Computed values

PBE gives CdCo2O3 (space group Cm) a volume per atom of 13.4 Å³/atom.